With r2SCAN, we obtain for monoclinic Mo₄S₂Se₃Te₃ (Pm) (remark: doubtful: it includes the strain energy of another functional's geometry) a formation enthalpy of -0.52 eV atom⁻¹.

With PBEsol, we obtain for hexagonal NbC (P6₃/mmc) a formation enthalpy of -0.55 eV atom⁻¹. Measurements on NbC (NaCl type, Fm-3m) find a formation enthalpy of -33 kcal/mol, or -0.716 eV/atom (298 K).

Calculations on tetragonal SnRuSrBaO₆ (I4̄) with r2SCAN (remark: doubtful: it includes the strain energy of another functional's geometry) yield a formation enthalpy of -2.21 eV atom⁻¹.

With LDA, we obtain for monoclinic Hg₂Cs₂Sb₂SeS₅ (Cm) a formation enthalpy of -0.60 eV atom⁻¹.

Calculations on tetragonal SnCdNa₂S₄ (I4̄2m) with r2SCAN (remark: doubtful: it includes the strain energy of another functional's geometry) yield a formation enthalpy of -0.92 eV atom⁻¹.

With PET-OMat-S (machine-learned potential), we obtain for an ultrathin sheet of monoclinic CrCuBr₄ (P2/m) (1-layer slab) (remark: doubtful: it includes the strain energy of another functional's geometry) a formation enthalpy of -0.71 eV atom⁻¹.

With r2SCAN, we obtain for trigonal MgBaLi₂P₂O₈ (P3̄) (remark: doubtful: it includes the strain energy of another functional's geometry) a formation enthalpy of -2.90 eV atom⁻¹.

With MACE-MPA-0 (machine-learned potential), we obtain for Na5InS4 (P21/m) a formation enthalpy of -1.03 eV atom⁻¹.

With MACE-MPA-0 (machine-learned potential), we obtain for tetragonal In₆ZrSr (P4/mmm) a formation enthalpy of -0.26 eV atom⁻¹.

Calculations on orthorhombic AlGaInP₃ (Imm2) with LDA (remark: doubtful: it includes the strain energy of another functional's geometry) yield a formation enthalpy of -0.39 eV atom⁻¹.

With LDA, we obtain for HfZrSiGeO8 (I-4m2) a formation enthalpy of -3.21 eV atom⁻¹.

Calculations on ThCu2 (P6/mmm) with optB86b-vdW (remark: doubtful: it includes the strain energy of another functional's geometry) yield a formation enthalpy of -0.20 eV atom⁻¹.

With PBE, we obtain for rhombohedral GeSi₂N₄ (R3m) a formation enthalpy of -0.56 eV atom⁻¹.

With r2SCAN+D3(BJ)-ATM, we obtain for tetragonal ZrMgLi₂O₄ (I4̄m2) a formation enthalpy of -2.99 eV atom⁻¹.

Calculations on rhombohedral LuYLa₆O₁₂ (R3̄) with revTPSS (remark: doubtful: it includes the strain energy of another functional's geometry) yield a formation enthalpy of -3.48 eV atom⁻¹.

Calculations on GeSnO4 (Cmmm) with PBE yield a formation enthalpy of -1.58 eV atom⁻¹.

Calculations on trigonal Ge₂SiC (P3m1) with SevenNet-l3i5 (machine-learned potential) (remark: doubtful: it relaxed to a cell whose proportions differ from the given one's by over 8%) yield a formation enthalpy of 0.48 eV atom⁻¹.

Calculations on monoclinic MoTiS₄ (Cm) with PBE+D3(BJ) yield a formation enthalpy of -1.09 eV atom⁻¹.

With PBE+D3, we obtain for Mg3Zn2O5 (C2/m) (remark: doubtful: it includes the strain energy of another functional's geometry) a formation enthalpy of -2.15 eV atom⁻¹.

With PBE, we obtain for rhombohedral HfSnO₃ (R3̄) (remark: doubtful: it includes the strain energy of another functional's geometry) a formation enthalpy of -2.57 eV atom⁻¹.

With PET-OMAD-S (machine-learned potential), we obtain for trigonal Al₆CuPt₂ (P3̄m1) a formation enthalpy of -0.63 eV atom⁻¹.

With PET-OMAD-S (machine-learned potential), we obtain for tetragonal MoWTa (I4mm) a formation enthalpy of -0.12 eV atom⁻¹.

With PBEsol, we obtain for monoclinic WTa₃Ge₄Si₄ (Cm) a formation enthalpy of -0.35 eV atom⁻¹.

Calculations on rhombohedral AlBi₂ScO₆ (R3) with MACE-MPA-0 (machine-learned potential) yield a formation enthalpy of -2.37 eV atom⁻¹.